Calculated properties

| compound | space group | functional | result |
|---|---|---|---|
| Cs2TlUI8 | P-1 | r2SCAN+U | nearest-neighbour U–I distance 2.94 Å; nearest-neighbour Tl–I distance 3.36 Å; nearest-neighbour Cs–I distance 3.75 Å |
| Ca₂MgPd₃As₄ | P4̄m2 | DFT (r2SCAN) | nearest-neighbour Pd–As distance 2.48 Å; nearest-neighbour Mg–As distance 2.65 Å; nearest-neighbour Ca–As distance 3.23 Å |
| SrAg2Zn | Cmcm | DFT (r2SCAN) | nearest-neighbour Ag–Zn distance 2.60 Å; nearest-neighbour Sr–Ag distance 3.39 Å |
| ZrNbNi₆ | P6̄m2 | DFT (r2SCAN) | nearest-neighbour spacing d(Ni–Ni) 2.44 Å; nearest-neighbour Nb–Ni distance 2.59 Å; nearest-neighbour Zr–Ni distance 2.59 Å |
| AgP₄N₇ | Pmn2₁ | DFT (r2SCAN) | nearest-neighbour P–N distance 1.58 Å; nearest-neighbour Ag–N distance 2.42 Å |
| LaCo4B | P6/mmm | DFT (r2SCAN) | nearest-neighbour Co–B distance 2.06 Å; nearest-neighbour spacing d(Co–Co) 2.46 Å; nearest-neighbour La–Co distance 2.95 Å |
| Ti₆TaNb₂ | Ibam | DFT (r2SCAN) | nearest-neighbour spacing d(Nb–Nb) 2.73 Å; nearest-neighbour spacing d(Ti–Ti) 2.74 Å; nearest-neighbour Ti–Ta distance 2.79 Å |
| AgAuCr₂Se₄ | P6̄m2 | DFT (r2SCAN) | nearest-neighbour Au–Se distance 2.41 Å; nearest-neighbour Ag–Se distance 2.48 Å; nearest-neighbour Cr–Se distance 2.52 Å |
| CoSn₆Sb | C2/m | DFT (r2SCAN) | nearest-neighbour Co–Sn distance 2.49 Å; nearest-neighbour spacing d(Sn–Sn) 2.91 Å; nearest-neighbour Sn–Sb distance 2.97 Å |
| Ba₆Mg₅Zn | Cmmm | DFT (r2SCAN) | nearest-neighbour Ba–Zn distance 3.62 Å; nearest-neighbour Ba–Mg distance 3.67 Å |
| Er₅Pt₂Bi | I4/mcm | DFT (r2SCAN) | nearest-neighbour Er–Pt distance 2.90 Å; nearest-neighbour Er–Bi distance 3.30 Å |
| C16H12Cl4CuN2O5 | P-1 | r2SCAN+rVV10 | nearest-neighbour Cu–O distance 1.95 Å |